Computed values

DFT-LDA predicts that the (001) surface of β-tin Si (film thickness 4.0 Å) has a mean NN distance of 2.384 Å, a geometric slab thickness excluding atomic radii of 2.491 Å and a separation of the closest pair of atoms of 2.373 Å.
r2SCAN meta-GGA predicts that the (010) surface of W5Mo (Cmmm) (4.5 Å film) has a mean NN distance of 2.604 Å, a geometric slab thickness excluding atomic radii of 2.151 Å and a separation of the closest pair of atoms of 2.537 Å.
DFT (PBE) gives the (110) surface of rocksalt TaC (film thickness 9.5 Å) a mean NN distance of 2.173 Å, a geometric slab thickness excluding atomic radii of 7.948 Å and a separation of the closest pair of atoms of 2.104 Å.
DFT (PBEsol) predicts that the (100) surface of RbTlO (P4/nmm) (film thickness 10.2 Å) has a mean NN distance of 2.283 Å, a geometric slab thickness excluding atomic radii of 7.593 Å and a separation of the closest pair of atoms of 2.055 Å.
DFT (PBE) gives the (001) surface of PdNiGe (P4/nmm) (12.6 Å film) a mean NN distance of 2.451 Å, a geometric slab thickness excluding atomic radii of 10.45 Å and a separation of the closest pair of atoms of 2.385 Å.
DFT (PBEsol) gives a freestanding sheet of Bi₂Sb₂SeS₃Te₂ a mean NN distance of 2.771 Å, a z_max − z_min of the atomic positions of 7.329 Å, a unit-cell edge length a of 8.146 Å, a unit-cell parameter b of 14.10 Å, a mean bond length at the Se site for 3-fold coordination of 2.834 Å and a mean bond length at the S site for 3-fold coordination of 2.707 Å.
DFT (PBEsol) predicts that a (100) film of Ga2Al2P3Cl3 (about 10 Å thick (on the ordered crystal's own axes), with As for the outermost P) has a mean NN distance of 2.359 Å, a z_max − z_min of the atomic positions of 8.898 Å and a substituent–host NN distance in the slab of 2.434 Å.
DFT (PBEsol) predicts that the (11-20) surface of MgLu (P-6m2) (8.2 Å film) has a mean NN distance of 3.217 Å, a geometric slab thickness excluding atomic radii of 6.594 Å and a separation of the closest pair of atoms of 3.182 Å.
DFT (PBEsol) predicts that the (010) surface of orthorhombic FeB₄ (film thickness 7.9 Å) (remark: doubtful) has a mean NN distance of 1.737 Å, a geometric slab thickness excluding atomic radii of 7.302 Å and a separation of the closest pair of atoms of 1.626 Å.
DFT-LDA predicts that the (100) surface of CdSb (Pbca) (film thickness 12.8 Å) has a mean NN distance of 2.761 Å, a geometric slab thickness excluding atomic radii of 12.03 Å and a separation of the closest pair of atoms of 2.724 Å.
DFT (PBEsol) gives a (111) film of Fe3Pt (about 11 Å thick, with Mn for the outermost Fe) a mean NN distance of 2.580 Å, a z_max − z_min of the atomic positions of 8.691 Å and a substituent–host NN distance in the slab of 2.594 Å.
DFT (PBEsol) predicts that the (112̄0) surface of Ga₃AlP₃As (R3m) (film thickness 7.8 Å) has a mean NN distance of 2.345 Å, a geometric slab thickness excluding atomic radii of 6.604 Å and a separation of the closest pair of atoms of 2.319 Å.
DFT (PBEsol) predicts that the (112̄0) surface of Pb₄SnSe₄Te (R3m) (film thickness 4.3 Å) has a mean NN distance of 2.808 Å, a geometric slab thickness excluding atomic radii of 2.332 Å and a separation of the closest pair of atoms of 2.714 Å.
DFT (PBE) predicts that the (110) surface of zincblende AlP (film thickness 7.8 Å) has a mean NN distance of 2.349 Å, a geometric slab thickness excluding atomic radii of 6.234 Å and a separation of the closest pair of atoms of 2.339 Å.
PBE+D3(BJ) gives a freestanding sheet of HfZrSe₂Te₂ (Pm) (2-layer slab) a mean NN distance of 2.735 Å, a z_max − z_min of the atomic positions of 9.788 Å and an average spacing between adjacent layers of 6.384 Å.
DFT (PBEsol) gives the (100) surface of TiGeSb (P4/nmm) (film thickness 3.7 Å) a mean NN distance of 2.622 Å, a geometric slab thickness excluding atomic radii of 2.083 Å and a separation of the closest pair of atoms of 2.541 Å.
DFT (PBE) gives the (110) surface of B1 AgCl (film thickness 11.9 Å) a mean NN distance of 2.703 Å, a geometric slab thickness excluding atomic radii of 10.03 Å and a separation of the closest pair of atoms of 2.666 Å.
DFT (PBEsol) gives the (010) surface of ordered NiGe₀.₅Si₀.₅ (Pmc2₁) (film thickness 5.6 Å) a mean NN distance of 2.262 Å, a geometric slab thickness excluding atomic radii of 4.179 Å and a separation of the closest pair of atoms of 2.220 Å.
DFT (PBEsol) predicts that the (112̄0) surface of BaSi₂ (P6/mmm) (film thickness 12.3 Å) has a mean NN distance of 2.714 Å, a geometric slab thickness excluding atomic radii of 10.74 Å and a separation of the closest pair of atoms of 2.350 Å.
DFT (PBE) predicts that the (112̄0) surface of wurtzite CuCl (P6₃mc) (film thickness 5.7 Å) has a mean NN distance of 2.240 Å, a geometric slab thickness excluding atomic radii of 4.383 Å and a separation of the closest pair of atoms of 2.223 Å.
DFT (PBEsol) gives the (010) surface of HfTiN2 (C2/m) (13.9 Å film) a mean NN distance of 2.101 Å, a geometric slab thickness excluding atomic radii of 12.27 Å and a separation of the closest pair of atoms of 1.998 Å.
DFT (PBEsol) predicts that a freestanding sheet of Hf₂ZrSnSe₈ has a mean NN distance of 2.667 Å, a z_max − z_min of the atomic positions of 3.177 Å, a unit-cell edge length a of 7.494 Å, a unit-cell parameter b of 13.02 Å, a mean bond length at the Zr site for 6-fold coordination of 2.682 Å and a mean bond length at the Sn site for 6-fold coordination of 2.720 Å.
DFT (PBE) predicts that a (10-10) film of GaN (about 11 Å thick, with In for the outermost Ga) has a mean NN distance of 1.964 Å, a z_max − z_min of the atomic positions of 9.579 Å and a substituent–host NN distance in the slab of 2.073 Å.
DFT (PBEsol) gives the (112̄0) surface of delafossite PdCoO₂ (R3̄m) (film thickness 8.4 Å) a mean NN distance of 1.885 Å, a geometric slab thickness excluding atomic radii of 7.019 Å and a separation of the closest pair of atoms of 1.806 Å.